Calculated properties

## L12 PdAu3 (Pm-3m)
r²SCAN results
density of states within about 0.2 eV of the Fermi energy: 0.287 states/eV per atom
Fermi velocity averaged over the Fermi surface: 9.257 10⁵ m/s
GH: 19.63 GPa
E_Hill: 56.60 GPa
second-order elastic constant C11: 174.3 GPa
second-order elastic constant C12: 153.8 GPa

## Li₂AgNaH₈N₄ (C2, no. 5), uniaxially strained by +3.6% along [001]
GGA-PBEsol results
hole effective mass (harmonic mean over directions): 1.681 m_e
total energy per atom referenced to zero strain: 0.341 meV per atom
uniaxial stress (+ tensile, − compressive): 0.487 GPa